[SevenNet-0 (machine-learned potential)] Se1 Zn1 in I-4m2, neutral point defect V(Zn), -1% biaxial (001) strain, 32-atom supercell, Se-rich conditions: formation energy E_f = 0.87 eV
[PBEsol] zinc blende ZnS in F-43m, neutral point defect V(S), 32-atom host supercell, S-rich regime (remark: doubtful: it includes the strain energy of another functional's geometry): formation energy E_f = 3.33 eV
[r²SCAN+rVV10+SOC] In3GaSbP3 in R3m, neutral Ga vacancy, 32-atom cell, from the pure elements (remark: doubtful: it includes the strain energy of another functional's geometry): formation energy E_f = 2.86 eV
[PBE+D3(BJ)] Pt1 S1 Se3 Sn1 in P3m1, neutral point defect V(S), pure-element reservoirs, 24-atom supercell: formation energy E_f = 1.70 eV
[r2SCAN] Si3 Sn1 in P3m1, neutral point defect V(Sn), 36-atom host supercell, Si-rich regime (remark: doubtful): formation energy E_f = 3.16 eV
[BLYP] Al2 Ge1 Na2 Si1 in P4mm, neutral point defect V(Al), pure-element reservoirs, 24-atom supercell (remark: doubtful: it includes the strain energy of another functional's geometry): formation energy E_f = 1.00 eV
[PBEsol] HfNbTi2O8 in P1, neutral Ti interstitial, 36-atom cell, from the pure elements: formation energy E_f = 0.40 eV
[PBE+D3(BJ)] Ga1 In3 Se4 in P3m1, neutral point defect H(i), pure-element reservoirs, 32-atom supercell (remark: doubtful): formation energy E_f = 1.35 eV